Simulation summary

* HfPdIn (No. 194): DFT (PBEsol) bulk resistivity × MFP, c direction 5.148 10⁻¹⁶ Ω m²
* Ba2Ag2SnAs (P-6m2): r2SCAN meta-GGA bulk resistivity × MFP, c direction 366.2 10⁻¹⁶ Ω m²
* Ca2Cu3Si (No. 166), cell parameters taken from Ca2Ir3Si: r2SCAN meta-GGA bulk resistivity × MFP, c direction 11.39 10⁻¹⁶ Ω m²
* Sn3C (No. 166): DFT (PBEsol) bulk resistivity × MFP, c direction 11.16 10⁻¹⁶ Ω m²